First-principles data

Mg-Si co-doped wurtzite GaN with 25% Mg and 25% Si on the cation sites, stress-free, Ga24Mg12Si12N48 SQS supercell, one configuration; PBEsol (remark: the same calculation in HSE06 missed its lab check); theoretical energy band gap (counting any defect levels) 1.82 eV
polar orthorhombic (Pca21) HfO2 with Sr on 3.12% of the cation sites and compensating vacancies on 1.56% of the O sites, polar-phase (001) in-plane lattice, ε∥ = +3%, this phase in its lowest-energy epitaxial orientation, single quasirandom Hf31SrO63 supercell; LDA (remark: not checked against measurements); theoretical energy band gap (counting any defect levels) 3.66 eV
Be-doped wurtzite ZnO with Be on 25% of cation sites, stress-free, Zn36Be12O48 SQS supercell, one configuration; LDA (remark: the same calculation in HSE06 missed its lab check); theoretical energy band gap (counting any defect levels) 1.69 eV
α-PbO2 phase of TiO2 with 4 fluorine in place of oxygen and 1 titanium vacancy per 16 formula units, lowest-energy config. found, stress σ = 0, s.g. C2; HSE06 on r²SCAN+rVV10 geometries (remark: not checked against measurements; the α-PbO2-type cell's phonons weren't tested); theoretical energy band gap 4.27 eV